Compound & System & Theory & Remark & Initial-state O 1s binding-energy shift (relative to its element's mean in the defect-free film) [eV] & Initial-state O 1s binding-energy shift (relative to the same atom without the defect) [eV] \\
\hline
amorphous In-Ga oxide (In:Ga = 2:1) & O atom (bonded to 4 In; 2.61 Å from the defect) at an O vacancy with one H 4.3 Å away (charge -1; as H on metal; the missing O was bonded to 2 In and 1 Ga; the metals nearest to the vacant site are In at 1.8 Å, In at 2.0 Å, In at 2.2 Å, In at 2.3 Å and In at 3.8 Å) & r²SCAN & not checked against measurements; a learned potential made the glass; it may ionize in a larger cell; metals trap two of the electrons, and in HSE06 such forms are almost never as stable as charge +1; without the cell's charged background, about 0.2 eV higher per unit of positive charge; with the core hole its sign may differ & -0.23 & 0.18 \\
amorphous InGaZnO4 & O atom (bonded to 2 In and 1 Ga; 2.73 Å from the defect) at an O vacancy holding one H (charge -1; as H on metal; the missing O was bonded to 3 In and 1 Zn; nearest metals In at 2.1 Å, In at 2.1 Å, In at 2.4 Å, Zn at 2.4 Å and Zn at 3.0 Å) & r²SCAN & not checked against measurements; a learned potential made the glass; it may ionize in a larger cell; metals trap two of the electrons, and in HSE06 such forms are almost never as stable as charge +1; without the cell's charged background, about 0.2 eV higher per unit of positive charge; with the core hole its sign may differ & -0.39 & -0.21 \\
amorphous phase of In-Ga-Zn-O with 3:2:1 cation stoichiometry & O atom (bonded to 2 In, 1 Ga and 1 Zn; 3.69 Å from the defect) at interstitial H (charge +1; as a hydroxyl; nearest metals Zn at 2.3 Å, Ga at 2.4 Å, In at 2.6 Å, Ga at 3.0 Å and In at 3.0 Å) & r²SCAN & not checked against measurements; a learned potential made the glass; without the cell's charged background, about 0.2 eV higher per unit of positive charge; with the core hole its sign may differ & 0.00 & -0.09 \\
gallium zinc oxide (amorphous, 1 Ga per 1 Zn) & O atom (bonded to 2 Ga and 1 Zn; 2.84 Å from the defect) at an O vacancy with one H 2.2 Å away (charge -1; as H on metal; the missing O was bonded to 2 Ga and 2 Zn; the metals nearest to the vacant site are Ga at 1.4 Å, Ga at 1.6 Å, Zn at 2.1 Å, Zn at 2.6 Å and Zn at 2.7 Å) & r²SCAN & not checked against measurements; a learned potential made the glass; metals trap two of the electrons; without the cell's charged background, about 0.2 eV higher per unit of positive charge; with the core hole its sign may differ & 0.12 & 0.07 \\
gallium zinc oxide (amorphous, 5 Ga per 1 Zn) & O atom (bonded to 2 Ga and 1 Zn; 2.74 Å from the defect) at interstitial H (charge +1; as a hydroxyl; nearest metals Ga at 2.4 Å, Ga at 2.4 Å, Ga at 2.4 Å, Ga at 2.5 Å and Ga at 2.9 Å) & r²SCAN & not checked against measurements; a learned potential made the glass; without the cell's charged background, about 0.2 eV higher per unit of positive charge; with the core hole its sign may differ & 0.08 & 0.11 \\
amorphous phase of In-Ga-Zn-O with 1:2:1 cation stoichiometry & O atom (bonded to 2 Ga and 2 Zn; 3.07 Å from the defect) at interstitial H (charge +1; as a hydroxyl; nearest metals Ga at 2.4 Å, Ga at 2.4 Å, Zn at 2.6 Å, Zn at 2.7 Å and In at 2.8 Å) & r²SCAN & not checked against measurements; a learned potential made the glass; without the cell's charged background, about 0.2 eV higher per unit of positive charge; with the core hole its sign may differ & 0.81 & 0.00 \\
indium gallium oxide (amorphous, 1 In per 2 Ga) & O atom (bonded to 3 In; 3.39 Å from the defect) at interstitial H (charge +1; as a hydroxyl; nearest metals Ga at 2.3 Å, In at 2.7 Å, Ga at 3.1 Å, In at 3.3 Å and Ga at 3.3 Å) & r²SCAN & not checked against measurements; a learned potential made the glass; without the cell's charged background, about 0.2 eV higher per unit of positive charge; with the core hole its sign may differ & -0.57 & -0.04 \\
amorphous Ga2O3 & O atom (bonded to 4 Ga; to 3 Ga without the defect; 3.77 Å from the defect) at interstitial H (charge -1; as H on metal; nearest metals Ga at 1.6 Å, Ga at 1.8 Å, Ga at 2.8 Å, Ga at 2.9 Å and Ga at 3.0 Å) & r²SCAN & not checked against measurements; a learned potential made the glass; usually not the lowest form at this charge; without the cell's charged background, about 0.2 eV higher per unit of positive charge; with the core hole its sign may differ & -0.27 & -0.09 \\
indium zinc oxide (amorphous, 1 In per 2 Zn) & O atom (bonded to 2 In and 2 Zn; to 2 In and 1 Zn without the defect; 3.19 Å from the defect) at an O vacancy (charge +2; the missing O was bonded to 2 In and 2 Zn; nearest metals Zn at 2.2 Å, In at 2.5 Å, In at 2.6 Å, Zn at 2.7 Å and Zn at 3.1 Å) & r²SCAN & not checked against measurements; a learned potential made the glass; without the cell's charged background, about 0.2 eV higher per unit of positive charge; with the core hole its sign may differ & -0.14 & 0.34 \\
indium gallium oxide (amorphous, 1 In per 1 Ga) & O atom (bonded to 3 In and 1 Ga; to 2 In and 1 Ga without the defect; 2.74 Å from the defect) at an O vacancy holding two H (charge 0; as two H on metals; the missing O was bonded to 3 Ga; nearest metals Ga at 1.6 Å, Ga at 2.1 Å, Ga at 2.4 Å, In at 3.3 Å and Ga at 3.4 Å) & r²SCAN & not checked against measurements; a learned potential made the glass; includes a lasting rearrangement of the glass; with the core hole its sign may differ & -0.01 & 0.35 \\
gallium zinc oxide (amorphous, 1 Ga per 2 Zn) & O atom (bonded to 1 Ga and 2 Zn; 3.47 Å from the defect) at an O vacancy (charge 0; the missing O was bonded to 1 Ga and 2 Zn; nearest metals Zn at 1.3 Å, Ga at 1.6 Å, Zn at 1.7 Å, Zn at 3.4 Å and Ga at 3.5 Å) & r²SCAN & not checked against measurements; a learned potential made the glass; with the core hole its sign may differ & -0.46 & -0.16 \\
indium gallium oxide (amorphous, 3 In per 1 Ga) & O atom (bonded to 2 In and 1 Ga; 3.19 Å from the defect) at an O vacancy (charge +2; the missing O was bonded to 3 In; nearest metals In at 2.2 Å, In at 2.3 Å, In at 2.4 Å, Ga at 3.6 Å and Ga at 3.8 Å) & r²SCAN & not checked against measurements; a learned potential made the glass; includes a lasting rearrangement of the glass; without the cell's charged background, about 0.2 eV higher per unit of positive charge; with the core hole its sign may differ & 0.29 & 0.25 \\
amorphous phase of In-Ga-Zn-O with 4:1:1 cation stoichiometry & O atom (bonded to 3 In and 1 Ga; 3.29 Å from the defect) at an O vacancy holding one H (charge +1; as H on metal; the missing O was bonded to 3 In and 1 Zn; nearest metals In at 2.2 Å, In at 2.3 Å, Zn at 2.5 Å, In at 2.6 Å and Ga at 3.3 Å) & r²SCAN & not checked against measurements; a learned potential made the glass; without the cell's charged background, about 0.2 eV higher per unit of positive charge; with the core hole its sign may differ & -0.22 & 0.12 \\
amorphous Ga-Zn oxide (Ga:Zn = 2:1) & O atom (bonded to 2 Ga and 1 Zn; 2.64 Å from the defect) at interstitial H (charge +1; as a hydroxyl; nearest metals Ga at 2.4 Å, Zn at 2.5 Å, Zn at 2.6 Å, Ga at 2.7 Å and Ga at 3.0 Å) & r²SCAN & not checked against measurements; a learned potential made the glass; includes a lasting rearrangement of the glass; without the cell's charged background, about 0.2 eV higher per unit of positive charge; with the core hole its sign may differ & -0.04 & 0.17 \\
amorphous phase of In-Ga-Zn-O with 10:1:1 cation stoichiometry & O atom (bonded to 4 In; 3.76 Å from the defect) at interstitial H (charge -1; as a hydroxyl; nearest metals In at 2.5 Å, In at 2.7 Å, In at 2.8 Å, Ga at 2.8 Å and Ga at 2.9 Å) & r²SCAN & not checked against measurements; a learned potential made the glass; it may ionize in a larger cell; metals trap two of the electrons, and in HSE06 such forms are almost never as stable as charge +1; without the cell's charged background, about 0.2 eV higher per unit of positive charge; with the core hole its sign may differ & -0.23 & 0.06 \\
amorphous phase of In-Ga-Zn-O with 1:4:1 cation stoichiometry & O atom (bonded to 1 In and 2 Ga; 2.74 Å from the defect) at an O vacancy holding two H (charge +2; as one H on metal and a hydroxyl; the missing O was bonded to 3 Ga and 1 Zn; nearest metals Ga at 1.8 Å, Ga at 2.0 Å, Ga at 2.4 Å, Zn at 2.7 Å and Ga at 3.5 Å) & r²SCAN & not checked against measurements; a learned potential made the glass; without the cell's charged background, about 0.2 eV higher per unit of positive charge; with the core hole its sign may differ & -0.10 & 0.06 \\